Simulation summary

Task: estimate the PBE0-D3(BJ) result for the gas-phase reaction MoO2Br2 + H2 → MoO2HBr + HBr (remark: not checked against measurements).
Answer: reaction enthalpy at 298 K 128.3 kJ/mol and reaction entropy at 298 K and 1 bar 35 J/(mol K)